{"formula": "Pt3Pd3Ge2Si", "sg": "P-6", "case": "Ga-on-Si substitution (GaSi), 16.7% Ga substitution", "xc": "MVS", "density of states within about 0.4 eV of the Fermi energy [states/eV per atom]": 0.219}
{"formula": "NbW2Mo5", "sg": "I4/mmm", "case": "neutral Mo monovacancy (VMo) (next to 2 Mo, 2 Nb and 4 W), calculated in a cell of 32 atoms", "xc": "PBEsol", "density of states within about 0.4 eV of the Fermi energy [states/eV per atom]": 0.567}
{"formula": "ordered Ta0.5Nb0.5Co", "sg": "P2_1/m", "case": "(010) facet, 3.9 Å slab", "xc": "LDA", "calculated band-gap energy [eV]": 0.00}
{"formula": "Ir2AuZn4", "sg": "Cmmm", "case": "Cd-on-Zn substitution (CdZn) (11-fold site), sublattice concentration 1/16", "xc": "PET-OMat-S (machine-learned potential)", "substitutional energy [eV]": 0.63}